{"formula": "reaction Mo(acac)3* + H* → Mo(acac)2* + Hacac* on Mo(110) precovered with 9.1 H per nm²", "case": "1.75 nm² cell, Hacac: acetylacetone (enol), acac: acetylacetonate", "xc": "rev-vdW-DF2", "remark": "the barrier may be too low, as DFT didn't follow the whole path; DFT didn't follow the whole path", "molybdenum-oxygen distance in the activated complex (bond being broken) [Å]": 2.99, "O–H distance in the transition state, forming bond [Å]": 0.99, "rigid-slab imaginary frequency at the first-order saddle point, given as a positive number [1/cm]": 54, "Bader charge on the adsorbate in the transition state (net) [e]": -1.97, "zero-point energy contribution to the forward activation barrier [eV]": 0.06}